Calculated properties

Compound, Symmetry, Case, Method, Remark, Result
Ni2Al2Se5, P-3m1, "sheet, 2 layers", SCAN+rVV10, not the ground state; doubtful, density of states within about 0.2 eV of the Fermi energy 0.383 states/eV per atom
MgSiPAs(010) surface, Cc, film thickness 8.3 Å, r2SCAN, -, calculated E_gap 1.1 eV
CaNi4Ge6, I-42m, "(001) surface, 13.1 Å film", BLYP, -, calculated E_gap 0.0 eV
YPd3Au4(010) surface, Immm, film thickness 10.3 Å, GAM, -, density of states within about 0.2 eV of the Fermi energy 0.358 states/eV per atom
Ba3AsPS8, P3m1, -, LDA, -, m_e* 0.33 m_e
Y2Pd2Ga, P4/mbm, "(101) surface, 11.5 Å film", HISS, doubtful: it includes the strain energy of another functional's geometry, surface energy 1.2 J/m2
Mg2Ga2S5, P-3m1, "sheet, 2 layers", LDA, -, energy of cleavage 0.1 J/m2
NbWIr6, P-6m2, "neutral H_{i}, 24-atom supercell, referenced to the pure elements", PBEsol, -, ΔE_f 0.6 eV
Pb4S2SeTe, P-1, "Bi substituting for Te, 1 in 4", PBEsol, -, substitutional energy 1.6 eV
TiIr3, P63/mmc, "(10-10) surface, 9.5 Å film", HISS, -, work function φ 4.4 eV
LaRhGa4Si2, P4/mmm, -, rev-vdW-DF2, -, density of states within about 0.4 eV of the Fermi energy 0.347 states/eV per atom
Si27PC4, P1, close pair, PBEsol, doubtful: the cell isn't fully relaxed, density of states within about 0.4 eV of the Fermi energy 0.152 states/eV per atom; pair association energy (negative favors association) 0.589 eV